DFT results

Compound  System  Functional  Remark  Result
bare (110) face of GaP  reaction H2O(g) → OH* + H* (dissociative adsorption; OH goes to the Ga atom and H to the P atom) at two bonded surface atoms (bare Ga and bare P), cell area 1.25 nm²  HSE06-D3(BJ)//r²SCAN+rVV10  its k-points omit Γ, so the gap may be too wide  calculated gap between the highest occupied and lowest unoccupied levels of the unreacted thin slab (surface states included) 2.34 eV; vacuum-referenced highest occupied level of the unreacted slab -6.03 eV; slab ε$_{LUMO}$ referenced to the vacuum level (before reaction) -3.69 eV; calculated thin-slab band gap including surface states at the transition state 2.40 eV; calculated post-reaction bandgap of the thin slab with surface states included and the products still adsorbed 2.39 eV
NH$_{2}$/NH-terminated β-Si$_{3}$N$_{4}$(0001) (6.0 and 6.0 nm⁻², respectively)  reaction Si-N-H* + WF6 → Si-N-WF5* + HF (next cycle's ligand exchange; following N-H* + SiCl4 → N-SiCl3* + HCl and then N-SiCl3* + NH3 → N-SiCl2(NH2)* + HCl and then N-SiCl2(NH2)* + NH3 → N-SiCl(NH2)2* + HCl and then N-SiCl(NH2)2* + NH3 → N-Si(NH2)3* + HCl; the grafted Si is bonded to one NH of the surface), cell area 1.50 nm²  HSE06-D3(BJ)//r²SCAN+rVV10  -  calculated gap between the highest occupied and lowest unoccupied levels of the unreacted thin slab (surface states included) 4.11 eV; vacuum-referenced highest occupied level of the unreacted slab -4.95 eV; slab ε$_{LUMO}$ referenced to the vacuum level (before reaction) -0.84 eV; calculated thin-slab band gap including surface states at the transition state 1.63 eV; calculated thin-slab band gap including surface states after the reaction and removal of any gaseous product 2.34 eV; E$_{HOMO}$ (slab, vs. vacuum, after reaction, any gas product removed) -5.74 eV
amorphous Ta2O5 with 4.7 OH per nm²  etch step *Ta + *OH + HF(g) + H2O(g) → *Ta-F + H2O(g) + H2O(g) (HF turning OH into H2O, with H2O as the proton's relay), at a site with one Ta that starts bonded to O at 1.88, O at 1.89, O at 1.90, O at 1.91 and O at 2.05 Å, 1.27 nm² cell  HSE06-D3(BJ)//r²SCAN+rVV10  one patch of a glass that a learned potential made; the saddle may be that of another motion; the surface is metastable, as it has a lower form  calculated band gap of the thin slab at the transition state, including surface states 4.79 eV
chlorine-passivated Si(100)-2×1 surface with one chlorine atom on each dimer atom  etch step (*Si)2SnCl2 + Cl2(g) → (*Si)SnCl3 + *SiCl (Cl2 breaking the Sn-Si back bond; once the site has reacted with 1 Cl2; Sn in place of the reacting Si atom), cell area 1.18 nm²  HSE06-D3(BJ)//r²SCAN+rVV10  includes the strain of a crowded layer; its k-points omit Γ, so the gap may be too wide  calculated gap between the highest occupied and lowest unoccupied levels of the thin slab before reaction, including surface states 1.77 eV; vacuum-aligned HOMO level of the starting slab -6.50 eV; position of the slab's lowest empty level prior to reaction, with the vacuum level set to zero -4.73 eV
(0001) face of alpha-quartz SiO$_{2}$ bearing 9.7 geminal silanols per square nanometer  etch step (*O)SiF3 + SF4(g) → *OSF3 + SiF4(g) (SF4 breaking the last Si-O back bond; once the site has reacted with 1 HF), cell area 1.44 nm²  HSE06-D3(BJ)//r²SCAN+rVV10  -  calculated gap between the highest occupied and lowest unoccupied levels of the thin slab before reaction, including surface states 7.45 eV; vacuum-aligned HOMO level of the starting slab -9.12 eV; position of the slab's lowest empty level prior to reaction, with the vacuum level set to zero -1.67 eV; calculated thin-slab band gap including surface states after the reaction step and removal of any gaseous product 6.20 eV; highest occupied eigenvalue of the reacted slab, referenced to the vacuum level, with no gas-phase products present -8.81 eV; E$_{LUMO}$ − E$_{vac}$ of the slab (after the step, any gaseous product desorbed) -2.62 eV
clean AlAs(001)-c(4×4)β  reaction GaCl3(g) → GaCl2* + Cl* (dissociative adsorption) at the two atoms of one dimer (bare As and bare As), the dimer is the middle one of its block, 1.28 nm² cell  HSE06-D3(BJ)//r²SCAN+rVV10  its k-points omit Γ, so the gap may be too wide  calculated gap between the highest occupied and lowest unoccupied levels of the unreacted thin slab (surface states included) 1.64 eV; vacuum-referenced highest occupied level of the unreacted slab -5.55 eV; slab ε$_{LUMO}$ referenced to the vacuum level (before reaction) -3.91 eV; calculated thin-slab band gap including surface states at the transition state 1.26 eV; calculated post-reaction bandgap of the thin slab with surface states included and the products still adsorbed 1.75 eV
(100) surface of Si$_{0.5}$Ge$_{0.5}$ in the 2×1 reconstruction with one F at each end of every dimer  etch step F2(g) → F (on a further Ge and a further Si) + F (on the site's neighbour Si), with the surface's Ge-Si parted (the first reaction of F2 near the Ge-Si back bond of (*Ge)(*Si)(*SiF)GeF), at a site with one Ge that starts bonded to F at 1.75, Si at 2.40, Si at 2.47 and Ge at 2.44 Å, 1.22 nm² cell  HSE06-D3(BJ)//r²SCAN+rVV10  its k-points omit Γ, so the gap may be too wide; one random arrangement of the alloy  calculated gap between the highest occupied and lowest unoccupied levels of the thin slab before reaction, including surface states 1.82 eV; vacuum-aligned HOMO level of the starting slab -7.39 eV; position of the slab's lowest empty level prior to reaction, with the vacuum level set to zero -5.56 eV; calculated bandgap of the thin slab with surface states in the adsorbed-product configuration 1.62 eV
AlN(10-10), with one NH2 on each top Al and one H on each top N  reaction N-H* + ZrCl4 → N-ZrCl3* + HCl (first ligand exchange), 0.93 nm² cell  HSE06-D3(BJ)//r²SCAN+rVV10  other bonds change too  calculated thin-slab band gap including surface states after the reaction and removal of any gaseous product 4.56 eV; E$_{HOMO}$ (slab, vs. vacuum, after reaction, any gas product removed) -7.29 eV; E$_{LUMO}$ of the reacted slab vs. vacuum (any gas-phase product removed) -2.73 eV
OH-functionalized amorphous InGaZnO$_{4}$ (6.9 groups/nm²)  reaction O-H* + GaCl3 → O-GaCl2* + HCl (first ligand exchange), cell area 1.16 nm²  HSE06-D3(BJ)//r²SCAN+rVV10  one patch of a glass that a learned potential made  calculated gap between the highest occupied and lowest unoccupied levels of the unreacted thin slab (surface states included) 3.01 eV; vacuum-referenced highest occupied level of the unreacted slab -6.69 eV; slab ε$_{LUMO}$ referenced to the vacuum level (before reaction) -3.68 eV; calculated thin-slab band gap including surface states after the reaction and removal of any gaseous product 2.96 eV; E$_{HOMO}$ (slab, vs. vacuum, after reaction, any gas product removed) -7.60 eV; E$_{LUMO}$ of the reacted slab vs. vacuum (any gas-phase product removed) -4.64 eV
hydroxylated monoclinic ZrO2(001), with 7.5 bridging OH per nm²  reaction O-TiCl3* + H2O → O-TiCl2(OH)* + HCl (co-reactant's ligand exchange; following O-H* + TiCl4 → O-TiCl3* + HCl; the grafted Ti is bonded to two O and one OH of the surface), 1.07 nm² cell  r²SCAN+rVV10  -  calculated gap between the highest occupied and lowest unoccupied levels of the unreacted thin slab (surface states included) 2.96 eV; calculated thin-slab band gap including surface states after the reaction and removal of any gaseous product 3.33 eV
H/Si(001)-(2×1) surface subjected to +1.5% in-plane biaxial strain  neutral Sb atom on Si's site, cell area 2.44 nm²  HSE06-D3(BJ)//r²SCAN+rVV10  a state is metallic, and so sensitive to the k-mesh; its electronic state is in doubt; its k-points omit Γ, so the gap may be too wide  calculated gap of the thin slab with its surface states (with Sb in the fourth atomic layer (between the dimer rows)) 0.09 eV; calculated gap of the thin slab with its surface states (with Sb in the fourth atomic layer (under a dimer row)) 0.10 eV; calculated E$_{g}$ of the slab (surface states included), Sb in the sixth atomic layer 0.09 eV; calculated gap of the thin slab with its surface states (with Sb in the ninth atomic layer) 0.09 eV
Ge(110):H (1 H per top Ge)  etch step (*Ge)(*GeH)2GeH + N2O(g) → (*Ge)(*GeH)GeH-O-*GeH + N2(g) (N2O inserting O into the Ge-Ge chain bond), cell area 1.36 nm²  HSE06-D3(BJ)//r²SCAN+rVV10  its k-points omit Γ, so the gap may be too wide  calculated gap between the highest occupied and lowest unoccupied levels of the thin slab before reaction, including surface states 2.47 eV; vacuum-aligned HOMO level of the starting slab -5.14 eV; position of the slab's lowest empty level prior to reaction, with the vacuum level set to zero -2.67 eV; calculated thin-slab band gap including surface states after the reaction step and removal of any gaseous product 2.44 eV; highest occupied eigenvalue of the reacted slab, referenced to the vacuum level, with no gas-phase products present -5.32 eV; E$_{LUMO}$ − E$_{vac}$ of the slab (after the step, any gaseous product desorbed) -2.87 eV
GaN(10$\bar{1}$0) with all top-layer Ga and N atoms singly terminated by NH$_{2}$ and H, respectively  etch step *Ga + *NH2 + HF(g) + NH3(g) → *Ga-F + NH3(g) + NH3(g) (HF turning NH2 into NH3, with NH3 as the proton's relay), cell area 0.99 nm²  HSE06-D3(BJ)//r²SCAN+rVV10  -  calculated gap between the highest occupied and lowest unoccupied levels of the thin slab before reaction, including surface states 3.57 eV; vacuum-aligned HOMO level of the starting slab -5.73 eV; position of the slab's lowest empty level prior to reaction, with the vacuum level set to zero -2.15 eV; calculated thin-slab band gap including surface states after the reaction step and removal of any gaseous product 3.57 eV; highest occupied eigenvalue of the reacted slab, referenced to the vacuum level, with no gas-phase products present -6.06 eV; E$_{LUMO}$ − E$_{vac}$ of the slab (after the step, any gaseous product desorbed) -2.48 eV
clean (110) facet of GaSb  etch step *GaF + HF(g) → *GaF-F + H (on 1 Sb), where F is shared with Ga (HF splitting its H-F bond; once the site has reacted with 1 HF), cell area 1.58 nm²  HSE06-D3(BJ)//r²SCAN+rVV10  its k-points omit Γ, so the gap may be too wide  calculated gap between the highest occupied and lowest unoccupied levels of the thin slab before reaction, including surface states 1.66 eV; vacuum-aligned HOMO level of the starting slab -5.46 eV; position of the slab's lowest empty level prior to reaction, with the vacuum level set to zero -3.79 eV; calculated band gap of the thin slab at the transition state, including surface states 1.65 eV; calculated bandgap of the thin slab with surface states in the adsorbed-product configuration 1.59 eV
amorphous Al$_{2}$O$_{3}$ with no adsorbates or capping groups  etch step CF3I(g) → CF3 (on 1 O) + I (on 1 Al), with the surface's O-Al and O-Al formed, and O-Al parted (CF3I breaking its C-I bond), cell area 1.11 nm²  HSE06-D3(BJ)//r²SCAN+rVV10  one patch of a glass that a learned potential made  calculated gap between the highest occupied and lowest unoccupied levels of the thin slab before reaction, including surface states 5.36 eV; vacuum-aligned HOMO level of the starting slab -8.05 eV; position of the slab's lowest empty level prior to reaction, with the vacuum level set to zero -2.69 eV; calculated band gap of the thin slab at the transition state, including surface states 3.12 eV; calculated bandgap of the thin slab with surface states in the adsorbed-product configuration 3.96 eV
fluorinated bixbyite In$_{2}$O$_{3}$(111) at a bridging F coverage of 3.4 nm⁻²  etch step *InF + HF(g) → *InF-F + H (on 1 O) (HF splitting its H-F bond), at a site with one In that starts bonded to O at 2.15, O at 2.16, O at 2.20, O at 2.25, O at 2.27 and F at 2.28 Å, 1.78 nm² cell  HSE06-D3(BJ)//r²SCAN+rVV10  -  calculated gap between the highest occupied and lowest unoccupied levels of the thin slab before reaction, including surface states 2.70 eV; vacuum-aligned HOMO level of the starting slab -7.98 eV; position of the slab's lowest empty level prior to reaction, with the vacuum level set to zero -5.27 eV; calculated bandgap of the thin slab with surface states in the adsorbed-product configuration 2.73 eV
hydroxylated MgO(111), with 13.1 bridging OH per nm²  reaction O-H* + SiH3(NiPr2) → O-SiH3* + HNiPr2 (first ligand exchange), 0.91 nm² cell  HSE06-D3(BJ)//r²SCAN+rVV10  -  calculated gap between the highest occupied and lowest unoccupied levels of the unreacted thin slab (surface states included) 3.84 eV; vacuum-referenced highest occupied level of the unreacted slab -4.51 eV; slab ε$_{LUMO}$ referenced to the vacuum level (before reaction) -0.67 eV; calculated thin-slab band gap including surface states after the reaction and removal of any gaseous product 3.79 eV; E$_{HOMO}$ (slab, vs. vacuum, after reaction, any gas product removed) -5.28 eV; E$_{LUMO}$ of the reacted slab vs. vacuum (any gas-phase product removed) -1.49 eV
wurtzite-structure ZnO(10$\bar{1}$0) fluorinated with 11.9 F/nm²  etch step HF(g) → F (on 3 Zn) + H (on 1 O), with the surface's O-Zn parted (HF splitting its H-F bond, starting over Zn and O), cell area 1.34 nm²  HSE06-D3(BJ)//r²SCAN+rVV10  the saddle covers only a later part of the step; the surface is metastable, as it has a lower form  calculated band gap of the thin slab at the transition state, including surface states 2.96 eV
diamond(100)-(2×1), with one H on each dimer atom  etch step (*C)2(*CH)CH + HF(g) + HF(g) → (*C)2(*CH)CF + HF(g) + H2(g) (HF replacing H, with a second HF as the proton's relay), 1.01 nm² cell  HSE06-D3(BJ)//r²SCAN+rVV10  its k-points omit Γ, so the gap may be too wide  calculated gap between the highest occupied and lowest unoccupied levels of the thin slab before reaction, including surface states 4.62 eV; vacuum-aligned HOMO level of the starting slab -5.11 eV; position of the slab's lowest empty level prior to reaction, with the vacuum level set to zero -0.49 eV; calculated thin-slab band gap including surface states after the reaction step and removal of any gaseous product 4.62 eV; highest occupied eigenvalue of the reacted slab, referenced to the vacuum level, with no gas-phase products present -5.44 eV; E$_{LUMO}$ − E$_{vac}$ of the slab (after the step, any gaseous product desorbed) -0.82 eV
OH-functionalized amorphous HfO$_{2}$ (6.7 groups/nm²)  reaction O-H* + AlMe2Cl → O-AlMeCl* + CH4 (first ligand exchange), cell area 1.19 nm²  HSE06-D3(BJ)//r²SCAN+rVV10  one patch of a glass that a learned potential made  calculated gap between the highest occupied and lowest unoccupied levels of the unreacted thin slab (surface states included) 5.28 eV; vacuum-referenced highest occupied level of the unreacted slab -6.39 eV; slab ε$_{LUMO}$ referenced to the vacuum level (before reaction) -1.11 eV
fluorinated cubic bixbyite Y$_{2}$O$_{3}$(111) with F density 9.3 nm⁻²  etch step *YF2 + *O + HF(g) + H2O(g) → *YF2-F + *O-H + H2O(g) (HF splitting its H-F bond over YF2 and O, with H2O as the proton's relay), one Y whose initial neighbour distances are O 2.20, O 2.22, O 2.28, O 2.33, F 2.29, F 2.38 Å, in a 1.94 nm² cell  r²SCAN+rVV10  one edge is a state of the slab's back; the surface has many forms, and lower ones may exist  calculated gap between the highest occupied and lowest unoccupied levels of the thin slab before reaction, including surface states 3.57 eV; calculated thin-slab band gap including surface states after the reaction step and removal of any gaseous product 3.56 eV
clean (110) facet of GaAs  etch step *GaCl2 + HCl(g) → *GaCl2-Cl + H (on 1 As), where Cl is shared with Ga (HCl splitting its H-Cl bond; once the site has reacted with 2 HCl), cell area 1.35 nm²  HSE06-D3(BJ)//r²SCAN+rVV10  its k-points omit Γ, so the gap may be too wide  calculated gap between the highest occupied and lowest unoccupied levels of the thin slab before reaction, including surface states 2.03 eV; vacuum-aligned HOMO level of the starting slab -6.01 eV; position of the slab's lowest empty level prior to reaction, with the vacuum level set to zero -3.98 eV; calculated bandgap of the thin slab with surface states in the adsorbed-product configuration 2.07 eV
amorphous Si$_{2}$N$_{2}$O with NH$_{2}$, OH and NH surface densities of 1.7, 3.4 and 3.4 nm⁻², respectively  etch step (*NH)2(*O)SiF + HF(g) + NH3(g) → (*NH)2SiF2 + *OH + NH3(g) (HF breaking the Si-O back bond, with NH3 as the proton's relay), Si site with initial bond lengths Si–F 1.59 Å, Si–O 1.64 Å, Si–N 1.69 and 1.71 Å, 1.64 Å bond cleaved, 1.18 nm² cell  r²SCAN+rVV10  its edge-sharing tetrahedra may be unusually reactive; one patch of a glass that a learned potential made; one site of one small amorphous model; the surface is metastable, as it has a lower form  calculated thin-slab band gap including surface states after the reaction step and removal of any gaseous product 4.43 eV